DFT results

ordered Hf0.5Zr0.5O2 (Pc), C dopant on an O site complexed with an Y dopant on a Hf site, polar orthorhombic phase, Hf and Zr in alternate (001) planes, charge 0, spin 1/2, on the O site with 2 Hf and 2 Zr at a mean 2.19 Å, about C1 symmetry, nucleus: Zr with 7 O at 1.99 to 2.28 Å, 4.54 Å from the atom with the most spin
functional: HSE06 hybrid DFT
remark: this charge is never the stable one; the sign means little, as η is near 1
quadrupolar coupling constant of ⁹¹Zr: -30.4 MHz
electric field gradient asymmetry parameter: 0.99

indium phosphide, As dopant on an In site, charge +1, spin 1/2, about Td symmetry, nucleus: In with 4 P at 2.56 to 2.57 Å, 6.5 Å from the atom with the most spin, mean of 12 alike
functional: HSE06 hybrid DFT
remark: the isotropic part lacks core polarization
indium-115 isotropic HFC constant: 16.2 MHz
¹¹⁵In anisotropic HF coupling A_aniso (A∥ = A_iso + 2A_aniso): 1.00 MHz

Ge_1 on clean GaN(10-10)
functional: GGA-PBEsol
remark: the same calculation in r2SCAN+rVV10 missed its lab check on barriers; the adatom is metastable, as it's lower once it enters or rearranges the surface
adatom migration barrier for hopping in the most favourable direction: 0.482 eV
hopping barrier in the direction with the second-lowest diffusion barrier: 1.544 eV

Si dangling bond back-bonded to three O atoms near the interface of SiO2 on Si0.5Ge0.5(001) strained to Si, 3.6 Å into the amorphous SiO2 from interface 2, total charge 0, reaction: Si-H + NH3 → Si-NH2 + H2
functional: HISS
remark: one path at one site in one model; an end point may not be fully relaxed; the reactants have a lower arrangement; the products have a lower arrangement; not checked against measurements
reaction energy: -0.25 eV

a shorted capacitor of polar (Pca21) ZrO2 (001) between Hf(0001) electrodes, 8 cation planes thick, hcp Hf strained to fit the film, abrupt single-domain model, polarization counted from cubic fluorite, at the interface that the polarization points toward
functional: r²SCAN+rVV10
remark: not checked against measurements; the film reconstructed here
out-of-plane separation Δz between the film's outermost cations and the electrode's terminating plane: 2.74 Å
out-of-plane buckling of the electrode's atomic layer adjacent to the film: 0.57 Å
Bader charge per unit area of the electrode half nearer the interface: 5.09 e/nm²
average net Bader charge of the outermost O in the film: -1.41 e
maximum vertical offset Δz of the film's O from its outermost cations (positive toward the electrode): 1.57 Å

diamond-cubic Ge (Fd-3m), Al on Ge's site next to S on Ge's site, at the measured lattice, charge 0, spin 1/2, about C3v symmetry, nucleus: Ge with 3 Ge at 2.45 to 2.46 Å and 1 S at 2.51 Å, with the most spin, mean of 3 alike
functional: HSE06 hybrid DFT
remark: the cell is far too small for this state; sensitive to the k-mesh
net unpaired spin inside the atomic Voronoi polyhedron: 0.130 electrons
PAW-sphere s spin population of the atom: 0.015 electrons
PAW-sphere p spin population of the atom: 0.059 electrons

SiO2(101) (α-cristobalite, OSiMe3: 2.4 nm⁻², OH: 2.4 nm⁻²), O atom (in O2S; bonded to S) of reacted SO2 (turned into CH3O2S (with CH3 from the slab, on Si)), coverage 0.61 per nm²
functional: HSE06 ΔSCF on r²SCAN+rVV10 geometries
remark: its lab check passed, but had no case like this; one of several forms of this termination; other products may be lower
O 1s core-level binding energy (CLBE, from the surface's pre-adsorption vacuum level, aligned to one measured peak): 535.99 eV
O 1s binding energy shift relative to the substrate peak: -1.23 eV

a-InGaZnO (In:Ga:Zn = 2:1:3), O atom (neighbours Zn at 1.92 Å (which has 4 O), Zn at 1.97 Å (4 O), In at 2.19 Å (5 O), In at 2.20 Å (6 O); 2.67 Å from the defect) at an O vacancy holding one H (charge +1; as H on metal; the missing O was bonded to 2 In and 2 Zn; nearest metals Zn at 2.0 Å, In at 2.1 Å, In at 2.4 Å, Zn at 2.5 Å and Zn at 3.5 Å)
functional: HSE06 on r²SCAN geometries
remark: such values missed their lab check; a learned potential made the glass; the sign means little, as η is near 1
¹⁷O quadrupole coupling C_Q (eQV_zz/h): -1.55 MHz
quadrupolar asymmetry parameter η_Q: 0.65

O vacancy whose neighbors include 2 N in place of 2 O, near the interface of a-HfO2 on a-InGa3Zn2O8, 0.7 Å into the amorphous InGa3Zn2O8 from interface 1
functional: HISS
remark: one site in one model; the glass itself may hold the carrier; involves a charge at which two N have bonded as N2 or its anion; the defect moves or rebonds away from this site; a nearby site is lower; a lower state of another sort isn't counted; includes a wider rearrangement of the stack; the same calculation in HSE06 missed its lab check
+6/0 CTL referenced to the VBM of amorphous InGa3Zn2O8: 3.19 eV

GaAs(100)-(2×2), ending in As dimers with one H each, N atom (in C5H16NSi, which has no bond to the surface; bonded to H, 2 C and Si) of reacted SiMe3(NMe2) (turned into C5H16NSi (with H from the slab, with no bond to the surface)), coverage 0.78 per nm²
functional: r²SCAN on r²SCAN+rVV10 geometries
remark: other products may be lower
N Bader charge (ground state): -1.42 e
final-state Bader charge of N, including the core-hole charge: -1.30 e
adsorbate's uptake of Bader electrons in response to core ionisation (overstates the charge transfer): 0.28

aluminum nitride, Cr dopant on an Al site, charge -1, 4 unpaired electrons
functional: GGA-PBEsol
d(Cr–N) to the closest N atom: 2.00 Å
interatomic distance r between Cr and its 2nd–4th closest N atoms: 2.03 Å

gas-phase oxidative addition Mo(EtCp)2 + SiH4 → MoH(EtCp)2(SiH3)
functional: PW6B95-D3(BJ)//ωB97X-D3(BJ)
remark: the same calculation in ωB97M-V missed its lab check on activation energies; spin-contaminated
singlet TS enthalpy relative to isolated reactants (T = 298 K): 25.7 kJ mol⁻¹

reaction NiCp(NO)* → Ni(cyclo[CCHCHCHCH])(NO)* + H* on Al/Ni-terminated NiAl(110) precovered with 3.0 (Cp) per nm², 1.64 nm² cell
functional: rev-vdW-DF2
breaking C-H bond distance at the TS: 1.72 Å
imaginary frequency of the transition state (magnitude, rigid slab): 871 cm⁻¹
total net Bader charge of the adsorbed species in the TS geometry: -2.32 e
ZPVE correction to the forward barrier height: -0.22 eV

InGaZnO4 (amorphous, surface OH: 6.9 nm⁻²), band of the Ga-O stretch of OH bonded to Ga (mixed with the bend of OH bonded to two Zn; the lower in wavenumber of 2 such; 2 modes per cell) at the reacting site before the step O-H* + HfCl4 → O-HfCl3* + HCl, 1.2 nm² cell
functional: rev-vdW-DF2
remark: not checked against measurements; one small patch, and a learned potential made the glass
integrated IR absorption intensity per cell, polarised along the surface normal: 12 km/mol

gaseous SbCl2(OtBu), name: (tert-butoxo)dichloroantimony
functional: r²SCAN-D4//ωB97X-D3(BJ)
remark: not checked against measurements
vertical IE: 9.53 eV
adiabatic electron affinity: 1.59 eV
vertical detachment energy of the anion: 3.08 eV

the gas-phase ion-pair formation e⁻ + Te(NEtMe)2 → Te(NEtMe)⁻ + NEtMe⁺ (rearranged) + e⁻
functional: B2GP-PLYP-D3(BJ)//ωB97X-D3(BJ)
remark: not checked against measurements
thermochemical threshold at 0 K: 5.33 eV